First-principles data

Niobium substituting for zirconium (next to 6 S) in a sheet of Hf3Zr2S8Te2 (1 in 4) was studied in DFT-LDA, where its E_vac − E_F equals 5.4 eV.